{"formula": "ScGa₂RhO₆", "sg": "P3̄m1", "xc": "DFT-r2SCAN", "magnetic moment [μB/atom]": 0.00}
{"formula": "Ca4MgAl10C10", "sg": "C2/m", "case": "wavelength: 405, thickness: 400, diameter: 20, bias: 0.8, gap: HSE06, bands: semilocal", "xc": "AMSET (on r2SCAN's bands)", "μe in the photodiode [cm2/V·s]": 123.3, "mobility μp of holes in the photodiode material [cm2/V·s]": 49.8}
{"formula": "ZnIn₂SnN₄", "sg": "I4̄", "xc": "r2SCAN+rVV10", "bulk modulus B [GPa]": 149}
{"formula": "CsHg₂AlTe₄", "sg": "P3₁21", "xc": "DFT-HSE06", "theoretical Eg (direct) [eV]": 1.93}
{"formula": "KSr2Ta3O9", "sg": "P-3m1", "xc": "r2SCAN, harmonic", "lowest zone-center optical phonon frequency from r2SCAN (imaginary modes shown as negative) [1/cm]": 101, "r2SCAN maximum zone-center phonon frequency without the nonanalytic correction [1/cm]": 759, "lowest r2SCAN vibrational frequency among modes that double the unit cell (negative for an imaginary mode) [1/cm]": 63, "phonon ω_min (r2SCAN, negative if imaginary, else 0) [1/cm]": 0, "maximum phonon frequency (r2SCAN) [1/cm]": 826, "avg. phonon freq. (DFT, r2SCAN) [1/cm]": 314}
{"formula": "YZrRh", "sg": "Pnma", "xc": "DFT-PBEsol", "ρ [g/cc]": 7.25, "E_hull (compound itself excluded from the hull) [meV atom⁻¹]": -22, "N(EF) [per eV per atom]": 0.94}
{"formula": "Ba₄Bi₃SnO₁₂", "sg": "R3̄", "xc": "r2SCAN+rVV10", "ρ [g/cc]": 7.81, "E_hull (compound itself excluded from the hull) [meV atom⁻¹]": 18, "atomization energy per atom [eV atom⁻¹]": 4.89, "N(EF) [per eV per atom]": 0.14}
{"formula": "W₂Si₃As₃SeS₃", "sg": "P6̄", "xc": "DFT-HSE06", "theoretical energy gap [eV]": 1.40}
{"formula": "AgCdSbSe₄", "sg": "I4̄", "xc": "r2SCAN+rVV10", "E_f [eV atom⁻¹]": -0.29}
{"formula": "wurtzite-derived zinc silicon nitride", "xc": "DFT-HSE06", "theoretical Eg (direct) [eV]": 5.16, "ρ [g/cc]": 4.90, "E_hull (compound itself excluded from the hull) [meV atom⁻¹]": -184}
{"formula": "Mg₂₀SiAs₁₂", "sg": "Im3̄", "xc": "DFT-HSE06", "magnetic moment [μB/atom]": 0.00}
{"formula": "sulvanite-type Cu3VTe4", "sg": "P-43m", "case": "temperature: 300, carriers: electrons, doping: 19", "xc": "DFT-r2SCAN", "AMSET peak σS² along the most favourable axis divided by σS² along the least favourable axis at equal n-type doping and 300 K": 1.0, "peak n-type ZT at room temperature with an assumed lattice thermal conductivity": 0.82, "conduction-band deformation potential [eV]": 1.2, "optical dielectric constant (AMSET input)": 10.7}
{"formula": "Ra₂CuO₃", "sg": "Immm", "xc": "r2SCAN+U with independent particles and r2SCAN+U's gap, where absorption reaches 1 per μm", "remark": "by direct transitions alone, 0.13 eV above the indirect gap", "optical absorption edge taken at α = 1 μm⁻¹ [eV]": 1.42}
{"formula": "Ca₃GeCl₃", "sg": "Pm3̄m", "xc": "DFT-PBEsol", "volume [Å³/atom]": 26.7}
{"formula": "K₆NaAlGeO₇", "sg": "P2₁3", "xc": "DFT-HSE06", "theoretical energy gap [eV]": 3.92}
{"formula": "NaBiSe₂", "sg": "R3̄m", "xc": "DFT-HSE06", "smallest HSE06 direct gap between the first and second conduction bands near the band edge (up to 5 eV) [eV]": 1.72}
{"formula": "CsLu4Ga3Hf2O15", "sg": "P3", "xc": "r2SCANh, of the electrons alone, at long wavelengths", "optical index n": 1.798, "birefringence magnitude": 0.186}
{"formula": "CaHg(O₂)₂", "sg": "P2₁/c", "xc": "r2SCAN with independent particles and G0W0's gap, at 589 nm", "Δn at 589 nm (for hν < direct Eg)": 0.037, "index of refraction at λ = 589 nm (if hν is below the direct bandgap)": 2.10}
{"formula": "Ti₂InC(101̄0)", "sg": "P6₃/mmc", "xc": "DFT-r2SCAN", "vacuum work function [eV]": 4.06}
{"formula": "Zn₃BeTe₄", "sg": "P4̄3m", "xc": "DFT-r2SCAN", "volume [Å³/atom]": 27.0}
{"formula": "Fe₂Pd(105)", "sg": "I4/mmm", "xc": "DFT-r2SCAN", "specific surface energy [J/m^2]": 1.95}
{"formula": "Ni₂FeS₃", "sg": "Pmmn", "xc": "DFT-r2SCAN", "magnetic moment [μB/atom]": 0.00}
{"formula": "K₂LiBi", "sg": "P6₃/mmc", "case": "temperature: 300", "xc": "Boltzmann equation in PET-MAD, on a structure that the potential relaxed and DFT didn't", "proportion of lattice thermal conductivity due to interband phonon tunnelling at room temperature (Boltzmann transport, machine-learned interatomic potential) [%]": 4.03, "relative contribution of four-phonon processes to the scattering of heat-carrying modes at room temperature, from the Boltzmann transport equation with a machine-learned potential [%]": 14.2, "phonon mean free path at 50% cumulative lattice thermal conductivity at room temperature (BTE, machine-learning potential) [nm]": 19.4, "lattice thermal conductivity κa at room temperature (Boltzmann transport, ML potential) [W m⁻¹ K⁻¹]": 1.46, "lattice thermal conductivity along the b axis at room temperature from the Boltzmann transport equation with a machine-learning potential [W m⁻¹ K⁻¹]": 1.46, "lattice thermal conductivity κL in the c direction at room temperature from the phonon BTE with a machine learning interatomic potential [W m⁻¹ K⁻¹]": 1.23}
{"formula": "Fe₁₇O₂₅", "sg": "C2/m", "xc": "r2SCAN+U", "largest atomic magnetic moment [μB]": 3.96, "magnetic polarization J [T]": 0.00, "energy gain of the FM state over the most stable alternative spin configuration [meV per magnetic atom]": -243}
{"formula": "SrGe(BO₃)₂", "sg": "R3̄", "xc": "r2SCAN, of the electrons alone, at long wavelengths", "birefringence magnitude": 0.113, "optical index n": 1.745}
{"formula": "CdZn₂WN₄", "sg": "Pmn2₁", "xc": "DFT-r2SCAN", "ρ [g/cc]": 7.63, "E_hull (compound itself excluded from the hull) [meV atom⁻¹]": 22, "atomization energy per atom [eV atom⁻¹]": 4.21}
{"formula": "Li5Cr2V5O12", "sg": "P1", "xc": "r2SCAN+U, quasi-harmonic to first order", "orientation-averaged CLTE at room temperature calculated with r²SCAN+U [ppm/°C]": 10.2, "mean linear thermal expansion coefficient from 300 to 1000 K calculated with r2SCAN+U [ppm/°C]": 12.4, "thermodynamic Grüneisen parameter at room temperature from r2SCAN with a Hubbard U correction": 1.29, "product of volumetric thermal expansion coefficient and isothermal bulk modulus at room temperature (r2SCAN+U) [MPa/K]": 4.46}
{"formula": "ScNiZnAl", "sg": "F4̄3m", "case": "spin-orbit: if heavy", "xc": "DFT-r2SCAN", "r2SCAN resistivity of a square wire of width 8 nm at room temperature, including any spin-orbit correction [micro-ohm cm]": 34.5}
{"formula": "iron ditelluride (FeTe₂)", "sg": "Pa3̄", "case": "(211) face", "xc": "DFT-r2SCAN", "vacuum work function [eV]": 4.96}
{"formula": "Zr6TiN6H2", "sg": "R3m", "xc": "isotropic Eliashberg theory in r2SCAN", "superconducting transition temperature from isotropic Eliashberg theory [K]": 0.0}
{"formula": "Be₃MoN₄(230)", "sg": "Pmn2₁", "xc": "DFT-r2SCAN", "specific surface energy [J/m^2]": 1.09}
{"formula": "Be5Si2N6", "sg": "Pmm2", "xc": "DFT-HSE06", "volume [Å³/atom]": 7.6}